First-principles data

## La<sub>6</sub>Pt<sub>3</sub>Ge (#11)
DFT (r2SCAN) results
unscreened plasma frequency: 1.59 eV
v<sub>F</sub>,rms: 1.76 ×10⁵ m/s
ρ<sub>0</sub> × λ: 37.2 ×10⁻¹⁶ Ω m²
smallest principal plasma frequency: 1.29 eV
maximum plasma frequency: 1.86 eV
ρλ product along the best axis: 28.2 ×10⁻¹⁶ Ω m²

## YbRu<sub>2</sub>P<sub>2</sub> (#139)
DFT (r2SCAN) results
unscreened plasma frequency: 3.82 eV
v<sub>F</sub>,rms: 4.41 ×10⁵ m/s
ρ<sub>0</sub> × λ: 15.2 ×10⁻¹⁶ Ω m²
smallest principal plasma frequency: 3.47 eV
maximum plasma frequency: 4.43 eV
ρλ product along the best axis: 11.2 ×10⁻¹⁶ Ω m²

## LaMgPt2Al (I-4m2)
DFT (r2SCAN) results
unscreened plasma frequency: 4.73 eV
v<sub>F</sub>,rms: 5.74 ×10⁵ m/s
ρ<sub>0</sub> × λ: 13.3 ×10⁻¹⁶ Ω m²
smallest principal plasma frequency: 4.08 eV
maximum plasma frequency: 5.03 eV
ρλ product along the best axis: 11.3 ×10⁻¹⁶ Ω m²

## HfTi<sub>2</sub>C (#65)
DFT (r2SCAN) results
unscreened plasma frequency: 3.81 eV
v<sub>F</sub>,rms: 3.46 ×10⁵ m/s
ρ<sub>0</sub> × λ: 12.8 ×10⁻¹⁶ Ω m²
smallest principal plasma frequency: 3.08 eV
maximum plasma frequency: 4.19 eV
ρλ product along the best axis: 11.1 ×10⁻¹⁶ Ω m²